Calculated properties

When In2 Se1 Te1 in Cm (under uniaxial strain of +2% in the [010] direction) is calculated with DFT (LDA), the calculated band gap is 0.28 eV.
When Mg1 Pb1 Se6 Sn4 in P2/m (strained +1.2% in shear between [001] and [010]) is calculated with SCAN, the calculated band gap is 0.00 eV.
We ran hybrid DFT (HSE06) on Cu3 Sb1 Zn2 in P$\bar{3}$m1 and found that its calculated band gap is 0.00 eV.
When La4 Ni3 Pt1 Zn2 in Cm is calculated with DFT-PBEsol, the calculated band gap is 0.00 eV.
We ran hybrid DFT (HSE06) on Sc3AlC in Cmmm (on the lattice of Sc3AlO) and found that its calculated band gap is 0.00 eV.
We ran hybrid DFT (HSE06) on Mg3 Te4 Zn1 in Cm and found that its calculated band gap is 2.58 eV.
Measurements on Sc2S3 (Fddd) find a band gap of 2.78 eV. When scandium(III) sulfide (Sc$_{2}$S$_{3}$) in R$\bar{3}$c is calculated with DD-r2SCANH, the calculated band gap is 2.78 eV.
We ran DD-RSH-CAM on In1 Rb1 S4 Y2 in P$\bar{6}$m2 (+1% isotropic strain within the (11$\bar{2}$0) plane) and found that its calculated band gap is 2.75 eV.